hybrid DFT (HSE06) run on β-trisilicon tetranitride, defect pair of carbon at the nitrogen position and carbon at the silicon position, charge 0, spin 1/2, on the N site with 3 Si at a mean 1.73 Å, about Cs symmetry, nucleus: N with 3 Si at 1.73 to 1.74 Å, 2.85 Å from the atom with the most spin, mean of 2 alike finished: ¹⁴N principal hyperfine coupling constant (smallest in magnitude) = 3.05 MHz, ¹⁴N HFC principal value A_ii (second largest in magnitude) = 3.05 MHz, A(¹⁴N) principal value (largest in magnitude) = 11.9 MHz, core spin-polarisation contribution to the ¹⁴N Fermi contact term = -2.75 MHz